Computed values

Calculations on ordered Pd₂Te₀.₅S₀.₅ (No. 187) ((1,1) superlattice) with GGA-PBEsol yield a K0 of 140 GPa.

Calculations on MgCaSrBa (No. 25) ((3,3) superlattice) with MACE-MPA-0 (machine-learned potential) yield a K0 of 16 GPa.

With rVV10, we obtain for PdTeSe (No. 156) ((1,1) superlattice) a K0 of 62 GPa.

Calculations on Cr2Co2AlGa (Amm2) (1 + 1 superlattice) with MACE-MPA-0 (machine-learned potential) yield a K0 of 137 GPa.

With MACE-MPA-0 (machine-learned potential), we obtain for CoRuIrMgC (No. 47) ((1,1) superlattice) a K0 of 210 GPa.

Calculations on Cu2AlGaO4 (P-3m1) (1 + 1 superlattice) with GGA-PBEsol yield a K0 of 175 GPa.

With PET-OMAD-S (machine-learned potential), we obtain for MgGa2Se4 (P-42m) a K0 of 40 GPa.